| crystal | space group | case | method | remark | highest-frequency Γ mode without LO–TO splitting [cm⁻¹] |
|---|---|---|---|---|---|
| RhPdZnAl | P4mm | at 12 GPa | MACE-MPA-0 (machine-learned potential) | without LO-TO splitting | 339 |
| Pt4Ag3 | I4/mmm | - | EAM (force field) | without LO-TO splitting | 172 |
| LaCdAsO | P4/nmm | - | r2SCAN | without LO-TO splitting | 399 |
| ordered CdSe0.4Te0.6 | R3m | - | r2SCAN | without LO-TO splitting | 187 |
| TaMoVCrC2 | P4mm | +2% uniaxial strain along [110] | HSE06 | without LO-TO splitting | 738 |
| VCrNi8 | P4/m | +1.2% biaxial strain in the (001) plane | SevenNet-0 (machine-learned potential) | without LO-TO splitting | 282 |
| Al2Se2ClBr | Cm | - | r²SCAN+D3(BJ) | without LO-TO splitting | 550 |
| SnGe2SiO8 | Immm | - | r2SCAN | without LO-TO splitting | 885 |
| Ca3Al2As4 | C2/c | +2.4% biaxial strain in the (010) plane, other dimensions held | PET-MAD-S 1.6 (machine-learned potential) | without LO-TO splitting | 352 |
| MoSiGe | P3212 | - | HSE06 | without LO-TO splitting | 369 |
| TiAgF6 | P-1 | - | r2SCAN | without LO-TO splitting | 629 |
| RbKZnSn | P21/m | +3.6% biaxial strain in the (001) plane | HSE06 | without LO-TO splitting | 227 |
| RbNa2H3 | Immm | +0.75% uniaxial strain along [001] | r2SCAN | without LO-TO splitting | 889 |
| Ti3Ru | Immm | - | PBEsol | without LO-TO splitting | 289 |
| Li4CuNF2 | Immm | - | LDA | without LO-TO splitting | 1006 |
| AgAlS2 | P42/m | on the lattice of AgAlSe2 | PBEsol | without LO-TO splitting | 487 |